Simulation summary

- c-In2O3, O-W pair (O_i–W_In), in its lowest form at each charge: DFT (r2SCAN) (remark: not checked against measurements) minimum eigenvalue of the elastic dipole tensor P(q = +3), electron chemical potential at the VBM (positive for a defect that expands the host) 5.0 eV, P2 (principal elastic dipole components ordered P1 ≤ P2 ≤ P3, positive = expansive), q = +3, EF = E_VBM 8.0 eV, elastic dipole tensor, max. principal value (q = +3, EF at VBM, > 0 for expansion) 11.2 eV
- alpha-Al2O3, H-Zn pair (H_i–Zn_Al), in its lowest form at each charge: HSEsol (remark: not checked against measurements) minimum principal component of the elastic dipole tensor for q = 0 (positive = expansive) 6.7 eV, median of the three elastic dipole tensor eigenvalues for the defect with charge 0 (positive when the crystal tends to expand) 12.4 eV, maximum eigenvalue of the elastic dipole tensor Pij for q = 0 (positive = expansive) 15.5 eV
- hexagonal GaN, Li-As pair (Li_Ga–As_N), in its lowest form at each charge: HSEsol (remark: not checked against measurements) minimum principal component of the elastic dipole tensor for q = 0 (positive = expansive) -3.8 eV, median of the three elastic dipole tensor eigenvalues for the defect with charge 0 (positive when the crystal tends to expand) 17.4 eV, maximum eigenvalue of the elastic dipole tensor Pij for q = 0 (positive = expansive) 21.4 eV
- ordered Hf0.5Zr0.5O2 [Pc], W-Al pair (W_Hf–Al_Zr), an ordered alloy, in its lowest form at each charge: hybrid DFT (HSE06) (remark: the supercell may bias an open shell's anisotropy; not checked against measurements) minimum principal component of the elastic dipole tensor for q = 0 (positive = expansive) -18.1 eV, median of the three elastic dipole tensor eigenvalues for the defect with charge 0 (positive when the crystal tends to expand) -10.4 eV, maximum eigenvalue of the elastic dipole tensor Pij for q = 0 (positive = expansive) -6.0 eV
- monoclinic HfO2, N-N pair (N_O–N_O), in its lowest form at each charge: DFT (r2SCAN) (remark: not checked against measurements) minimum eigenvalue of the elastic dipole tensor P(q = +4), electron chemical potential at the VBM (positive for a defect that expands the host) 2.5 eV, P2 (principal elastic dipole components ordered P1 ≤ P2 ≤ P3, positive = expansive), q = +4, EF = E_VBM 12.6 eV, elastic dipole tensor, max. principal value (q = +4, EF at VBM, > 0 for expansion) 18.6 eV
- quartz-type GeO2, F-Al pair (F_O–Al_Ge), in its lowest form at each charge: hybrid DFT (HSE06) (remark: the supercell may bias an open shell's anisotropy; not checked against measurements) minimum eigenvalue of the elastic dipole tensor P(q = +1), electron chemical potential at the VBM (positive for a defect that expands the host) -0.4 eV, P2 (principal elastic dipole components ordered P1 ≤ P2 ≤ P3, positive = expansive), q = +1, EF = E_VBM 0.4 eV, elastic dipole tensor, max. principal value (q = +1, EF at VBM, > 0 for expansion) 1.8 eV
- alpha-quartz SiO2, C-C pair (C_Si–C_Si), in its lowest form at each charge: hybrid DFT (HSE06) (remark: depends on the cell's size; the pair may not be bound; not checked against measurements) minimum principal component of the elastic dipole tensor for q = 0 (positive = expansive) -16.1 eV, median of the three elastic dipole tensor eigenvalues for the defect with charge 0 (positive when the crystal tends to expand) -14.4 eV, maximum eigenvalue of the elastic dipole tensor Pij for q = 0 (positive = expansive) -8.9 eV
- diamond cubic Si [Fd-3m], Sb on Si's site next to interstitial N, in its lowest form at each charge: DD-r2SCAN minimum principal component of the elastic dipole tensor for q = 0 (positive = expansive) 7.6 eV, median of the three elastic dipole tensor eigenvalues for the defect with charge 0 (positive when the crystal tends to expand) 8.4 eV, maximum eigenvalue of the elastic dipole tensor Pij for q = 0 (positive = expansive) 19.2 eV